Simulation summary

TiRuRhZn, (110)-oriented film, about 9 Å thick
functional: DFT (r2SCAN)
E_vac − E_F: 4.64 eV

Ti2Pt2Pd (space group P4/mbm), (100) surface plane, 14.6 Å film
functional: HISS+SOC
E_vac − E_F: 4.41 eV

Mg2Ag2In (space group P4/mbm), (100) surface plane, 3.8 Å film
functional: HISS
remark: doubtful
E_vac − E_F: 3.88 eV

TiNb4Ge3 (space group I4/mcm), (101) surface plane, 4.5 Å film
functional: hybrid DFT (HSE06)
E_vac − E_F: 4.09 eV

Au8InSn2 (space group C2/m), (001) surface plane, 12.9 Å film
functional: DFT (r2SCAN)
E_vac − E_F: 4.51 eV

V2CGe (space group R3m), (11-20) surface plane, 8.8 Å film
functional: DFT (LDA)
E_vac − E_F: 4.28 eV

YAg8 (space group I4/mmm), (100) surface, 8.8 Å film
functional: r²SCAN+SOC
E_vac − E_F: 4.30 eV

BaRh2GaAs (space group I4mm), (100) surface plane, 6.3 Å film
functional: DFT (LDA)
E_vac − E_F: 3.52 eV

Ir2Sn3 (space group C2/c), (110) surface plane, 10.3 Å film
functional: BLYP
E_vac − E_F: 3.87 eV

TaMo (space group I4/mmm), (110) surface plane, 4.8 Å film
functional: r²SCAN+SOC
E_vac − E_F: 3.65 eV

IrRhAl4, (010)-oriented film, about 7 Å thick (on the ordered crystal's own axes), with Co for the outermost Al
functional: DFT (LDA)
E_vac − E_F: 4.53 eV

Mg3Ru (space group I4/mmm), (100) surface plane, 6.1 Å film
functional: hybrid DFT (HSE06)
remark: doubtful: the cell's symmetry or starting geometry may have kept it from a lower structure
E_vac − E_F: 3.67 eV